DFT results

Calculations on (CH3)3CN-precovered Mo(110) (1.7 (CH3)3CN per nm²) with adsorbed SiH4 (A = 1.75 nm²) with rev-vdW-DF2 (remark: an adsorbed state may be short-lived; it may split as it lands) yield a shortest bond from adsorbate Si to surface Mo of 2.51 Å, a shortest bond from adsorbate H to surface Mo of 1.82 Å and a longest Si-H bond length within the adsorbate of 1.76 Å.

With rev-vdW-DF2, we obtain for the SiCl2F adsorbate on a Mo/Si-terminated (110) slab of tetragonal MoSi2 a shortest bond from adsorbate Si to surface Mo of 2.51 Å, a shortest bond from adsorbate Si to surface Si of 2.70 Å, a shortest bond from adsorbate Cl to surface Mo of 2.65 Å, a F-Si bond length within the adsorbate of 1.61 Å and a longest Si-Cl bond length within the adsorbate of 2.34 Å.